| crystal | symmetry | system | method | remark | result |
|---|---|---|---|---|---|
| Ti<sub>3</sub>SnO<sub>8</sub> | P2 | - | r²SCANh | - | calculated VBM–CBM gap 3.77 eV |
| MoRu3 | P63/mmc | (10-10) surface | r2SCAN | - | surface energy σ 2.73 J m-2 |
| CaRh3Ge7 | R-3c | (10-11) surface | r²SCAN+rVV10 | - | surface energy σ 1.41 J m-2 |
| Rh<sub>13</sub>Pt<sub>3</sub> | Amm2 | wavelength: 532, thickness: 10 | PBEsol, from the optical spectrum | - | Drude plasma frequency 7.59 eV |
| Nb<sub>2</sub>PS<sub>10</sub> | P2<sub>1</sub>2<sub>1</sub>2 | - | r²SCAN+D4 | - | E<sub>form</sub> -0.70 eV atom⁻¹ |
| YCrTeO<sub>6</sub> | P-31c | - | Boltzmann equation in the hybrid HSE06 | without scattering by spins | ratio of maximum to minimum directional lattice thermal conductivity at 300 K from the Boltzmann transport equation with HSE06 1.54; lattice contribution to the thermal conductivity at 300 K, minimized over direction (Boltzmann equation, HSE06 hybrid functional) 9.49 W/mK; directionally averaged HSE06 κ<sub>L</sub> at 300 K 12.88 W/mK |
| triclinic bismuth nickel oxide | - | - | r²SCAN+U, with HSE06's ε∞ | - | static dielectric constant ε<sub>0</sub> 23.9 |
| Sr<sub>2</sub>Cd<sub>15</sub>Sn<sub>2</sub> | R-3m | - | r2SCAN | - | D<sub>calc</sub> 7.64 g/cm³; energy relative to competing phases 35 meV/atom; E<sub>coh</sub> per atom 1.55 eV atom⁻¹; total DOS at the Fermi energy 0.28 per eV per atom |
| Bi<sub>2</sub>Sn<sub>2</sub>S<sub>5</sub> | P-3m1 | - | r²SCAN+rVV10 | - | incompressibility 41 GPa |
| Sc5AsSe4 | Immm | - | r2SCAN | - | electrical resistivity of a square nanowire 8 nm wide at 300 K (r2SCAN, with any SOC correction) 45.5 μΩ-cm; electron transport relaxation time τ<sub>tr</sub> at 300 K (Drude model, r2SCAN, incl. any SOC correction) 5.0 fs; phonon-limited resistivity at 77 K from the Ziman formula (r2SCAN, including any spin-orbit correction) 6.19 μΩ-cm; plasma energy ħω_p calculated with r2SCAN, including any SOC shift 5.20 eV; relative increase in electron-phonon resistivity with temperature at 300 K in r²SCAN (spin-orbit correction included, if any) 0.356 % per K; resistivity anisotropy ρ<sub>max</sub>/ρ<sub>min</sub> 1.06 |
| Mg<sub>3</sub>WO<sub>6</sub> | R-3 | - | r²SCAN+U | - | shear modulus G 73 GPa; Young modulus 187 GPa |
| DyNi₄P₂ | P4₂/mnm | - | r2SCAN | - | shear modulus G 85 GPa; Young modulus 221 GPa |